DFT-PBEsol run on monoclinic SiGeO4(100) surface in P21, 4.4 Å film finished: electron affinity = 4.13 eV
DFT-PBEsol run on GeSi3 in P3m1, (11-20) surface, 11.7 Å film, hydrogen-capped finished: electron affinity = 3.48 eV
DFT-PBEsol run on Al4As3Sb in Cm, (010) surface, 8.2 Å film finished: electron affinity = 4.33 eV
DFT-PBEsol run on cubic CaHF(110) surface in F-43m, 7.6 Å film finished: electron affinity = 0.91 eV
rVV10 run on Tl2O in R-3m, sheet, 1 layer finished: electron affinity = 4.00 eV
PBE+D3(BJ) run on PbSnO2 in P4/nmm, sheet, 1 layer (remark: doubtful) finished: electron affinity = 1.83 eV
DFT-PBE run on orthorhombic TlGaAlP3(010) surface in Imm2, 8.0 Å film finished: electron affinity = 4.05 eV
rev-vdW-DF2 run on trigonal Ge2Bi2Se5 in P-3m1, ultrathin sheet, 2 layers finished: electron affinity = 5.05 eV